reconstructed a-Al2O3 surface with OH, further modified with 5.4 HF per nm², recoil ejection of AlF2 from the surface, single trajectory, 10.2 eV kick to the whole AlF2 group along the outward normal (2 Al-O and 1 Al-F surface bonds, Al 1.29 Å below the topmost atom), 1.11 nm² cell at 0 K, fragment taken as the kicked atoms with the ligands they carried, less any lost on the way by r2SCAN molecular dynamics (remark: may be off, as the trajectory didn't conserve energy well; a learned potential made the glass) -> normal kinetic energy of the departing fragment at 10.3 fs 8.84 eV, normal kinetic energy of the departing fragment at 20.8 fs 6.68 eV, normal kinetic energy of the departing fragment at 32.8 fs 4.47 eV, normal kinetic energy of the departing fragment at 47.8 fs 2.69 eV, normal kinetic energy of the departing fragment at 65.8 fs 2.04 eV, normal kinetic energy of the departing fragment at 98.17 fs 0.29 eV